DFT results

epsilon-NTi2 was studied in DFT (r2SCAN), where its work of adhesion W_ad on Ni(111) (r2SCAN) equals 3.22 J/m2.